DFT results

Task: estimate the HISS result for a neutral vacant titanium site in Ti3In (Pm-3m, cubic) (calculated in a cell of 32 atoms).
Answer: DOS within ~0.4 eV of EF 0.802 states/eV per atom